r2SCAN+rVV10 run on Ba₃InP₃(100) surface (space group Pnma, orthorhombic), top layer P, then Ba, from the bulk band edges finished: ionization potential = 2.86 eV
HSE06 run on Bi₂Cu₂O₂TeSe(101) surface (space group P4mm, tetragonal), top layer Bi, then O, from the bulk band edges finished: ionization potential = 3.96 eV
HSE06 run on TlBaVO₄(001) surface (space group Pnma, orthorhombic), top layer Ba, then 2 O, from the bulk band edges finished: ionization potential = 5.19 eV
r²SCAN run on C40 CrSi2 (space group P6222), (10-11) surface, ending in half a plane of Si over Si, from the bulk band edges finished: ionization potential = 4.60 eV